Computed values

formula; space group; case; theory; remark; result
TiN; P63/mmc; (10-10) surface, 10.1 Å film; DFT-r2SCAN; -; density of states within about 0.2 eV of the Fermi level 0.395 states/eV per atom
1T-titanium diselenide; -; -; optB86b-vdW; -; "density of states within about 0.2 eV of the Fermi level 0.318 states/eV per atom; mean Fermi velocity 4.181 10⁵ m/s"
InCu3O2; No. 166; -; DFT-r2SCAN; -; density of states within about 0.2 eV of the Fermi level 0.055 states/eV per atom
TaMo; Cmmm; -; WC; -; "density of states within about 0.2 eV of the Fermi level 0.662 states/eV per atom; mean Fermi velocity 6.978 10⁵ m/s"
rock-salt InN; Fm-3m; (110) surface, 8.2 Å film; DFT-PBEsol; -; density of states within about 0.2 eV of the Fermi level 0.237 states/eV per atom
W2GeSi3; Amm2; (010) surface, 6.9 Å film; DFT (LDA); -; density of states within about 0.2 eV of the Fermi level 0.666 states/eV per atom
AuAg3; P63/mmc; -; DFT (LDA); -; density of states within about 0.2 eV of the Fermi level 0.296 states/eV per atom
hcp copper; No. 194; (0001) slab, 8.3-Å-thick slab; DFT-PBEsol; -; density of states within about 0.2 eV of the Fermi level 0.361 states/eV per atom
ordered W0.5Mo1.5N; No. 44; (010) slab, 6.4-Å-thick slab; DFT-PBE; -; density of states within about 0.2 eV of the Fermi level 0.749 states/eV per atom
Heusler MnNi2Sb; -; (110) slab, 8.4-Å-thick slab; DFT-r2SCAN; -; "density of states within about 0.2 eV of the Fermi level 0.561 states/eV per atom; spin polarisation near the Fermi level -21.44 %; largest spin moment on one atom 4.131 μB"
NbRu2Al; P4/mmm; (110) surface, 4.4 Å film; DFT (LDA); -; density of states within about 0.2 eV of the Fermi level 1.010 states/eV per atom
Hf2TiCN2; No. 156; (11-20) slab, 9.5-Å-thick slab; DFT-r2SCAN; -; density of states within about 0.2 eV of the Fermi level 0.352 states/eV per atom
Pd3Li; No. 221; (111) slab, 9.0-Å-thick slab; DFT (LDA); -; density of states within about 0.2 eV of the Fermi level 1.120 states/eV per atom
ordered Hf0.5Ti0.5Si2; No. 38; (010) slab, 7.2-Å-thick slab; RPBE; -; density of states within about 0.2 eV of the Fermi level 0.661 states/eV per atom
Ti2GaSi; -; film, in (010) orientation,, ~10 Å thick, indexed on the ordered crystal's axes; DFT-PBE; doubtful: a missing or small moment may come from starting with too little spin, or none; density of states within about 0.2 eV of the Fermi level 1.088 states/eV per atom
FeCoB2; No. 119; (100) slab, 4.4-Å-thick slab; DFT-r2SCAN; -; "density of states within about 0.2 eV of the Fermi level 0.590 states/eV per atom; spin polarisation near the Fermi level -28.05 %; largest spin moment on one atom 2.355 μB"